We ran MS0 on Ca3W2N6 (I4/mmm) and found that its density of states N(E) averaged over approximately E_F ± 0.4 eV is 0.079 states/eV per atom.
When TaW2Mo (Immm, No. 71) is calculated with r²SCAN+D3(BJ)-ATM+SOC, the density of states N(E) averaged over approximately E_F ± 0.4 eV is 0.397 states/eV per atom.
We ran SCAN on A15 V3Au (Pm-3n) and found that its density of states N(E) averaged over approximately E_F ± 0.4 eV is 1.292 states/eV per atom.
We ran AM05 on ordered Ca4Sn0.5Ge0.5P (I4/mmm, No. 139) and found that its density of states N(E) averaged over approximately E_F ± 0.4 eV is 0.392 states/eV per atom.
We ran r2SCAN meta-GGA on Ta4W4TiRu (P-1, No. 2) and found that its density of states N(E) averaged over approximately E_F ± 0.4 eV is 0.641 states/eV per atom, its G_Hill is 92.26 GPa, its modulus of elasticity (Hill average) is 246.1 GPa, its highest Γ-point phonon frequency of the simulation cell is 277.4 cm-1, its E_mix (ref. Ta2W2Ru and Ta2W2Ti, both C2/m) is -84.33 meV/atom and its ν (Hill average) is 0.334.
We ran OFR2 on hexagonal TiB2 and found that its density of states N(E) averaged over approximately E_F ± 0.4 eV is 0.142 states/eV per atom.
When IrInO4 (I41md, No. 109) (on the lattice of IrAlO4) is calculated with rev-vdW-DF2, the density of states N(E) averaged over approximately E_F ± 0.4 eV is 0.465 states/eV per atom.
When RuGe (Pnma, No. 62) is calculated with rVV10, the density of states N(E) averaged over approximately E_F ± 0.4 eV is 0.870 states/eV per atom.
We ran HSE06 hybrid DFT on AuZn (Pmma) (on the lattice of AuAg) and found that its density of states N(E) averaged over approximately E_F ± 0.4 eV is 0.265 states/eV per atom and its highest Γ-point phonon frequency of the simulation cell is 125.6 cm-1.
We ran PBEsol+SOC on V2FeW (P4/mmm, No. 123) and found that its density of states N(E) averaged over approximately E_F ± 0.4 eV is 0.938 states/eV per atom.
When TiNbNi8Ga2 (P-1, No. 2) is calculated with BEEF-vdW (remark: doubtful: the average over energy may be far from the value at the Fermi level itself, and can even change the other way), the density of states N(E) averaged over approximately E_F ± 0.4 eV is 0.733 states/eV per atom.
When BeZn2Ge3As6 (C2) is calculated with r2SCAN meta-GGA, the density of states N(E) averaged over approximately E_F ± 0.4 eV is 0.044 states/eV per atom.
When Hf2ZrTe5Se (Cm, No. 8) is calculated with BEEF-vdW, the density of states N(E) averaged over approximately E_F ± 0.4 eV is 0.266 states/eV per atom.
We ran DFT (PBEsol) on Au8MnCu3 (C2/m, No. 12) and found that its density of states N(E) averaged over approximately E_F ± 0.4 eV is 0.349 states/eV per atom, its degree of spin polarisation around E_F is -14.47 %, its G_Hill is 36.62 GPa, its modulus of elasticity (Hill average) is 102.3 GPa, its highest Γ-point phonon frequency of the simulation cell is 227.4 cm-1 and its largest atomic spin magnetic moment is 3.917 μB.
We ran r²SCAN+D3(BJ)-ATM on TiNb2Au9 (P-3m1, No. 164) and found that its density of states N(E) averaged over approximately E_F ± 0.4 eV is 0.857 states/eV per atom, its degree of spin polarisation around E_F is 25.16 % and its largest atomic spin magnetic moment is 1.803 μB.
When Fe6Al3VSi2 (Cmmm, No. 65) (-0.8% uniaxial strain along [001]) is calculated with SCAN+rVV10, the density of states N(E) averaged over approximately E_F ± 0.4 eV is 0.675 states/eV per atom.
We ran r2SCAN meta-GGA on Ga2GeSb2Te7 (P-3m1, No. 164) (on the lattice of Sc2GeSb2Te7) (remark: doubtful) and found that its density of states N(E) averaged over approximately E_F ± 0.4 eV is 0.296 states/eV per atom.
We ran optPBE-vdW on FeSn4 (I4/mmm, No. 139) and found that its density of states N(E) averaged over approximately E_F ± 0.4 eV is 0.701 states/eV per atom.
When YLuZrP3 (Cmcm, No. 63) is calculated with r²SCAN+SOC, the density of states N(E) averaged over approximately E_F ± 0.4 eV is 0.258 states/eV per atom and the E_mix (ref. Y2ZrP3 and Lu2ZrP3, both I4/mmm) is 4.538 meV/atom.
When MgGeSe3 (R-3, No. 148) is calculated with DFT-LDA, the density of states N(E) averaged over approximately E_F ± 0.4 eV is 0.246 states/eV per atom.
We ran r2SCAN meta-GGA on ordered Ba2In0.5Ga2.5Si (Imm2, No. 44) and found that its density of states N(E) averaged over approximately E_F ± 0.4 eV is 0.484 states/eV per atom and its highest Γ-point phonon frequency of the simulation cell is 290.4 cm-1.
When TiCo2Ge (I4/mmm) is calculated with DFT-LDA, the density of states N(E) averaged over approximately E_F ± 0.4 eV is 0.771 states/eV per atom, the degree of spin polarisation around E_F is -13.03 % and the largest atomic spin magnetic moment is 0.815 μB.
When Ti6Nb2PdPt3 (I4mm, No. 107) is calculated with GAM, the density of states N(E) averaged over approximately E_F ± 0.4 eV is 1.312 states/eV per atom.
When Ag8B3C (Pm-3m) is calculated with r2SCAN meta-GGA, the density of states N(E) averaged over approximately E_F ± 0.4 eV is 0.428 states/eV per atom.